r²SCAN predicts that Co3Sn4 [C2/m, #12] has a number of 3d electrons per cobalt atom in filled states of 7.9, a barycentre of the filled part of the Co 3d band referenced to the Fermi energy of -2.10 eV, a number of 5s electrons per tin atom in filled states of 1.5, a barycentre of the filled part of the Sn 5s band referenced to the Fermi energy of -7.47 eV, a number of 5p electrons per tin atom in filled states of 2.7 and a barycentre of the filled part of the Sn 5p band referenced to the Fermi energy of -3.55 eV.
r²SCAN predicts that Sc2Al [I4/mmm, #139] has a number of 3d electrons per scandium atom in filled states of 1.9, a barycentre of the filled part of the Sc 3d band referenced to the Fermi energy of -1.11 eV, a number of 3p electrons per aluminum atom in filled states of 2.5 and a barycentre of the filled part of the Al 3p band referenced to the Fermi energy of -2.33 eV.
r²SCAN gives SrCaCuGeSi2 [Fmmm, #69] a number of 3p electrons per silicon atom in filled states of 3.4 and a barycentre of the filled part of the Si 3p band referenced to the Fermi energy of -2.97 eV.
r2SCAN+rVV10 predicts that La2Fe2I [P6_3/mmc, #194] has a number of 5d electrons per lanthanum atom in filled states of 2.3, a barycentre of the filled part of the La 5d band referenced to the Fermi energy of -2.07 eV, a number of 4f electrons per lanthanum atom in filled states of 0.2, a barycentre of the filled part of the La 4f band referenced to the Fermi energy of -1.61 eV, a number of 3d electrons per iron atom in filled states of 6.8 and a barycentre of the filled part of the Fe 3d band referenced to the Fermi energy of -2.29 eV.
r²SCAN predicts that SrCaAgZn [Amm2, #38] has a number of 4d electrons per silver atom in filled states of 9.9, a barycentre of the filled part of the Ag 4d band referenced to the Fermi energy of -5.15 eV, a number of 3d electrons per zinc atom in filled states of 10 and a barycentre of the filled part of the Zn 3d band referenced to the Fermi energy of -7.42 eV.
r²SCAN predicts that Y3IrAgAuIn3 [P-6, #174] has a number of 4d electrons per yttrium atom in filled states of 2.1, a barycentre of the filled part of the Y 4d band referenced to the Fermi energy of -2.36 eV, a number of 5d electrons per iridium atom in filled states of 8.1, a barycentre of the filled part of the Ir 5d band referenced to the Fermi energy of -2.44 eV, a number of 4d electrons per silver atom in filled states of 9.7 and a barycentre of the filled part of the Ag 4d band referenced to the Fermi energy of -5.52 eV.
r²SCAN gives Ca5InGa2 [I4/mcm, #140] a number of 4p electrons per gallium atom in filled states of 3.2 and a barycentre of the filled part of the Ga 4p band referenced to the Fermi energy of -1.38 eV.
r²SCAN gives Ta2MnB2 [P4/mbm, #127] a number of 5d electrons per tantalum atom in filled states of 3.9, a barycentre of the filled part of the Ta 5d band referenced to the Fermi energy of -3.52 eV, a number of 3d electrons per manganese atom in filled states of 5.8, a barycentre of the filled part of the Mn 3d band referenced to the Fermi energy of -2.16 eV, a number of 2p electrons per boron atom in filled states of 2.6 and a barycentre of the filled part of the B 2p band referenced to the Fermi energy of -4.26 eV.